Calculated properties

FeRh₂Se₄ (iron rhodium selenide) (space group Cm, no. 8) by r2SCAN -> volume per atom 18.3 Å3/atom
Ba₂MnP₂ (barium manganese phosphide) (space group Ibam, no. 72) by r2SCAN+rVV10 -> volume per atom 28.3 Å3/atom
CsYMnTe₃ (cesium yttrium manganese telluride) (space group Cmcm, no. 63) by r2SCAN+rVV10 -> volume per atom 36.1 Å3/atom
CaY₂InN (calcium yttrium indium nitride) (space group P4/mmm, no. 123) by r2SCAN -> volume per atom 22.6 Å3/atom
La6IrTe5 (space group C2/m) by r2SCAN+rVV10 -> volume per atom 33.2 Å3/atom
dimanganese nitride (Mn₂N) (space group P-31m, no. 162) by r2SCAN -> volume per atom 11.1 Å3/atom
SrAg₂NiF₆ (strontium silver nickel fluoride) (space group P2₁/c, no. 14) by r2SCAN+U -> volume per atom 14.4 Å3/atom
InTi₂Br₈ (indium titanium bromide) (space group C2/m, no. 12) by r2SCAN+U+rVV10 -> volume per atom 34.6 Å3/atom
YRaKB₆O₁₂ (space group R3, no. 146) by r2SCAN -> volume per atom 12.8 Å3/atom
Sr₃Pt₇Ag₂ intermetallic (space group R-3m, no. 166) by r2SCAN -> volume per atom 19.7 Å3/atom
La3CuAg2In3 (space group P-62m) by r2SCAN -> volume per atom 25.2 Å3/atom
La₂MgZn intermetallic (space group P4/mmm, no. 123) by r2SCAN -> volume per atom 28.9 Å3/atom
Cs2PaSeI5 (space group I4mm) by r2SCAN+rVV10 -> volume per atom 43.8 Å3/atom
AsP (space group P3m1) by r2SCAN+rVV10 -> volume per atom 23.4 Å3/atom
ZnAg₂P₂S₆ (space group C2/c, no. 15) by r2SCAN+rVV10 -> volume per atom 20.4 Å3/atom
HfNi₆Al intermetallic (space group P4/mmm, no. 123) by r2SCAN -> volume per atom 11.8 Å3/atom